rhombohedral CoSnCl6 (R-3, rhombohedral); PBEsol+DMFT; largest lasting moment of a d shell in the paramagnet 2.823 μB; largest instantaneous moment of a d shell 2.860 μB